Simulation summary

optB88-vdW//rev-vdW-DF2 predicts that the reaction SiHCl3* → SiHCl2* + Cl* on Ru/Si-terminated CsCl-type RuSi(110) precovered with 6.2 CO per nm² (0.97 nm² cell) (remark: the same calculation in rev-vdW-DF2 missed its lab check on clean surfaces' barriers; the surface itself rearranges; DFT didn't follow the whole path) has an Ea of the reverse step, with the products adsorbed apart as the reference of 1.97 eV.

r2SCAN meta-GGA gives a Zn atom (bonded to 4 O; 3.92 Å from the defect) at interstitial H (charge -1; as a hydroxyl; nearest metals Ga at 2.4 Å, Zn at 2.4 Å, Zn at 2.8 Å, Zn at 3.0 Å and Zn at 3.1 Å) in amorphous gallium-zinc oxide (1:5 Ga:Zn) (remark: not checked against measurements; a learned potential made the glass; metals trap two of the electrons, and in HSE06 such forms are almost never as stable as charge +1; includes a lasting rearrangement of the glass; without the cell's charged background, about 0.2 eV higher per unit of positive charge; with the core hole its sign may differ) an initial-state ΔBE(Zn 1s) vs. the Zn mean in the defect-free film of 0.26 eV and an initial-state contribution to the Zn 1s binding energy shift, referenced to the same atom with no defect present of -0.03 eV.